{"compound": "p(2×1)-O/Mo(110) (0.5 ML, threefold hollow)", "system": "surface Mo atom (bonded to 2 O and 10 Mo, and to O of the adsorbate; 1.1 Å below the adsorbate-free surface's top heavy atom) beside reacted W(CO)6 (split into C5O5W (on Mo and O) and CO (on Mo)), coverage 0.89 per nm²", "method": "r2SCAN+rVV10", "remark": "other products may be lower", "length of the shortest molybdenum–oxygen bond [angstrom]": 2.05, "d_max(Mo–O) [angstrom]": 2.06, "shortest Mo–Mo bond [angstrom]": 2.60, "length of the longest molybdenum–molybdenum bond [angstrom]": 3.20, "Mo–O(ads) bond length [angstrom]": 2.56}